DFT results

With r2SCAN + T-matrix and Boltzmann transport, we obtain for interstitial Si in alpha-Ga2O3 [R-3c] (charge +4, no free-carrier scattering, averaged over directions) (remark: this method missed its lab check on dopants that give free carriers; the defect's scattering is probably a little low) a lattice contribution to the thermal conductivity at 300 K with 1 × 10¹⁷ defects per cm³ of 16.3 W m-1 K-1, a lattice thermal conductivity κ_L (300 K, 1e18 defects/cm³) of 16.3 W m-1 K-1, a lattice thermal conductivity at 300 K for a defect concentration of 1 × 10¹⁹ cm⁻³ of 15.5 W m-1 K-1, a 300 K lattice thermal conductivity at a defect density of 1E20 cm-3 of 11.8 W m-1 K-1 and a phonon thermal conductivity at 300 K and a defect density of 1 × 10²¹ cm⁻³ of 5.95 W m-1 K-1.
With r2SCAN+rVV10, we obtain for an O atom (bonded to H and C; donating an H bond to O) of intact adsorbed HCOOH on hydroxylated monoclinic HfO2(001), with 7.6 bridging OH per nm² (coverage 0.95 per nm²) (remark: at best metastable, as a reacted form is lower) a length of the O–H bond of 1.04 Å, a length of the O–C bond of 1.29 Å, a H···A contact length of the donated hydrogen bond (A = O) of 1.50 Å and a perpendicular height above the outermost heavy atom of the adsorbate-free substrate of 2.3 Å.
Calculations on Al(CH₃)₃ on F-precovered Ru(0001) (11.8 F/nm²) (in-plane cell area 1.02 nm²) with rev-vdW-DF2 (remark: it may split as it lands) yield a nearest surface Ru distance from adsorbate C of 2.19 Å, a longest Al–C bond in the adsorbed species of 2.12 Å and a longest Al–H bond in the adsorbed species of 2.02 Å.
With GGA-PBEsol, we obtain for Ru_6 on single-layer MoTe₂ (minimum-energy configuration found, non-reacted with the surface) (remark: the same calculation in r2SCAN+rVV10 missed its lab check; an atom lies within the surface; includes the cost of raising sunken adatoms to the surface; rests on an intact structure that is metastable against reacting with the surface; its magnetic state differs between methods) an E_b = [n E_adatom/slab − E_cluster/slab − (n − 1) E_slab]/n of -0.02 eV and an E_(N−1) + E_1 − E_N (adsorbed clusters and isolated adatom) of 0.37 eV.
With r²SCAN, we obtain for an O atom (bonded to 4 In; 3.85 Å from the defect) at an O vacancy holding one H (charge -1; as H on metal; the missing O was bonded to 2 In and 2 Zn; nearest metals Zn at 1.8 Å, In at 1.9 Å, In at 1.9 Å, Zn at 2.5 Å and Zn at 3.1 Å) in a-InGaZnO (In:Ga:Zn = 5:1:6) (remark: such values missed their lab check; a learned potential made the glass; the structure isn't a minimum in HSE06; metals trap two of the electrons, and in HSE06 such forms are almost never as stable as charge +1) an oxygen-17 quadrupolar coupling C_Q of -1.80 MHz and an electric field gradient asymmetry parameter of 0.45.
With ωB97M-V/SMD//B3LYP-D4 with 12 explicit outer waters, we obtain for [Sn(H₃SiO₄)₂(OH)₂(H₂O)₂] dissolved in water (octahedral, singlet, ligand bound by 2 O, protonated at O ×6; ligand, in any protonation state: silicate) a total intrinsic atomic orbital (IAO) charge on the outer waters of 0.31 e.
Calculations on a freestanding [101̄0]-oriented nanowire, 0.82 nm in diameter, of Ta₂N [P3̄m1] (Ta₁₄N₇ per period, 21 atoms in total) with PBEsol on rescaled r2SCAN geometries yield a maximum atomic magnetic moment of 0.14 μ_B, a lowest signed atom-resolved magnetic moment (positive along the largest moment) of -0.03 μ_B and a net magnetic moment per 21-atom cell (sum of atomic moments) of 0.31 μ_B.
With HISS, we obtain for Si-on-Ga substitutional defect near the amorphous Al₂O₃/amorphous InGaZnO₄ heterointerface (0.3 Å into the amorphous InGaZnO4 from interface 2, at a site bonded to 5 O, Fermi level at the VBM of amorphous InGaZnO4, against Si and α-Ga) (remark: one site in one model; not converged with the cell's size; an unsure charge correction; a hybrid's energy for a metal is a doubtful reference; not checked against measurements) a formation energy, charge state +3 of -8.81 eV.
Calculations on a F atom occupying a P lattice site (FP) in ordered In₀.₅Al₀.₅P [P4̄m2] with HSE (remark: a further charge may be stable) yield a max. stable charge state q of 2 e.
Calculations on Ru(CO)₄/RuAl(110) with mixed Al/Ru termination with rev-vdW-DF2 (remark: this method missed its lab check; a bond is so stretched that an adsorbate may be little more than its pieces; a ligand is bound by another atom than usual) yield a surface binding energy of the adsorbate, E_b (negative if bound) of -5.31 eV and an energy of formation from Ru(s), CH₄(g), H₂O(g) and H₂(g) of 3.72 eV.
With r2SCAN+rVV10//rev-vdW-DF2, we obtain for the reaction Al(C2H5)3Br* → Al(C2H5)2Br* + C2H5* on Al-terminated D023-ZrAl3(110) (remark: the same calculation in rev-vdW-DF2 missed its lab check) an E_a from the adsorbed reactant of 0.39 eV.
Calculations on Pt_Hf at the (111) CTB with a cation twin plane in HfN [Fm3̄m] with PBEsol on r2SCAN geometries (remark: not checked against measurements; the reference site may not be converged; a lower structure may be missing) yield an E_seg at the site nearest the fault plane, negative for binding of -0.027 eV and a segregation energy E_seg on the site near the fault with the lowest r2SCAN energy, which this method does not place lowest, negative when bound of 0.192 eV.
With PBEsol on HSE06 geometries, we obtain for Bi on Si's site in beta-Si3N4 [P63/m] (charge -2, spin 1/2, about Cs symmetry, nucleus: Bi with 4 N at 2.17 to 2.55 Å, part of the defect and with the most spin) (remark: the isotropic part lacks core polarization) an isotropic ²⁰⁹Bi hyperfine coupling a of -1152 MHz and a b for ²⁰⁹Bi (A∥ = a + 2b) of 619 MHz.
Calculations on a Sr atom occupying an In lattice site (SrIn) in ordered In₀.₂₅Al₀.₇₅As [P4̄3m] (ordered alloy, elemental reference states for all atomic chemical potentials) with rev-vdW-DF2 with HSE06 band edges (remark: not checked against measurements) yield a defect formation energy at mid-gap of 0.47 eV and a favoured charge state with the Fermi energy at the middle of the band gap of -1 e.
Calculations on the gas-phase ligand exchange ReCl5 + AlI3 → ReCl4I + AlClI2 with ωB97X-D3(BJ) yield a Re-I distance (new bond, first product) of 2.51 Å, a Mayer bond order of the new Re-I bond in the first product of 1.30 and a Hirshfeld atomic charge of rhenium in product 1 of 0.39 e.
Calculations on the reactant complex (RC) for the ligand-exchange reaction HfF₄ + SiCl(CH₃)₃ → HfClF₃ + SiF(CH₃)₃ in the gas phase (multiplicity = 1) with ωB97X-D3(BJ) yield a r(Si–F) for the bond made in the reaction of 3.38 Å and a MBO(Si–F) for the bond formed during the reaction of 0.00.
Calculations on the reaction Si-O + CH3OH → Si-OCH3 + H-O of one molecule with one Si-O bond in glassy La₂Si₂O₇ (one reaction site chosen for a low transition state: 1.62 Å bond, attacked Si 4-fold coordinated by O, leaving O linked to 1 Si and 2 La, making angles of 85° and 125° with the bond) with PBE0-D3(BJ) on r2SCAN+rVV10 geometries (remark: the same calculation in r2SCAN+rVV10 missed its lab check on reaction energies; a learned potential made the glass; other bonds change too; the search is unsure in glasses with a metal) yield a ΔE_r with respect to the isolated gas molecule and the empty glass host (exothermic if < 0) of -0.53 eV.
Calculations on the Si(CH₃)₂(NH₂)-NHSiH₃ + OH⁻ + N(CH₃)₄⁺ reaction (aqueous, Si-N cleavage, SiCN cluster model) (3 additional explicit water molecules, 1 M preassociated etchant, associative pathway) with ωB97M-V/C-PCM//B3LYP-D4 (remark: this method missed its lab check; ωB97M-V's Si-N barriers are far below those from measured etch rates) yield a maximum Gibbs energy rise from the reactants or any minimum to a later transition state at 25 °C of 85.5 kJ mol⁻¹ and a log₁₀(k_TST/s⁻¹) per bond (25 °C, [preassociated etchant] = 1 M) of -2.2.
Calculations on an ordered alloy with Y substituting for 1 of 4 Al atoms in AlN [P6₃mc] (wurtzite, charge-neutral Al₃YN₄ supercell, space group P3m1, Y occupying entire (0001) planes, uniaxial tension along [0001], other stress components relaxed) with HSE06 on r2SCAN geometries (remark: the cell distorts with no load, and only one orientation of that was followed; a plane has slipped, so the cell is no longer wurtzite; on a coarse k-mesh that may miss the band edges) yield a bandgap between the highest occupied and lowest unoccupied states at the maximum of the r2SCAN stress–strain curve (zero if the guest species contributes free carriers) of 3.47 eV.
With LAK on r2SCAN geometries, we obtain for an O atom (bonded to 2 In and 2 Ga; 3.07 Å from the defect) at an O vacancy (charge 0; the missing O was bonded to 4 In; nearest metals In at 1.7 Å, In at 1.9 Å, In at 2.3 Å, In at 2.4 Å and Ga at 3.5 Å) in amorphous indium-gallium oxide (2:1 In:Ga) (remark: such values missed their lab check; a learned potential made the glass; it may ionize in a larger cell) an oxygen-17 quadrupolar coupling C_Q of 2.18 MHz.
With PBEsol ΔSCF on r2SCAN+rVV10 geometries, we obtain for a surface Ta atom (bonded to H and 3 N, and to C and Si of the adsorbate; 0.1 Å above the adsorbate-free surface's top heavy atom) beside reacted SiMe3(NMe2) (split into C4H12NSi (on Ta), CH2 (on Ta) and H (on Ta)) on bare θ-TaN(0001), ending in Ta (coverage 1.12 × 10¹⁴ cm⁻²) (remark: its lab check passed, but had no case like this; the surface is metastable, as it has a lower form; its calibration, in a metal, may not carry over; other products may be lower) a Ta 4f7/2 core-level binding energy (CLBE, Fermi-level reference, aligned to one measured peak) of 22.63 eV.
With rev-vdW-DF2, we obtain for the band of the bend of OH bonded to Hf and In (the higher in wavenumber of 2 such; one mode per cell) at the reacting site before the step O-H* + O-HfCl3* → (O)2HfCl2* + HCl (earlier: HfCl4 binds at O-H and loses Cl as HCl) on amorphous InGaZnO4 with 6.9 OH per nm² (1.2 nm² cell) (remark: not checked against measurements; one small patch, and a learned potential made the glass) an infrared intensity I_⊥ (per cell, field perpendicular to the surface plane) of 16 km/mol.
Calculations on Pd on the Al site at the (112)[11̄0] symmetric tilt grain boundary in θ-CuAl₂ (Al substitutional site, 0.9 Å off the boundary plane, 1 solute/0.83 nm²) with r²SCAN (remark: not checked against measurements) yield an E_seg vs. substitutional solute in bulk CuAl₂ (E_seg < 0: segregation favored) of -0.76 eV.
Calculations on aqueous [Sc(C5H7O2)(OH)(H2O)3]⁺ (octahedral, singlet, ligand bound by 2 carbonyl O; ligand, in any protonation state: acetylacetonate) with B3LYP-D4/C-PCM with no outer waters yield an O–H bond length for the most positively charged H of 0.971 Å, an E_ZPE of 511.8 kJ mol⁻¹ and a coordination number of scandium of 6.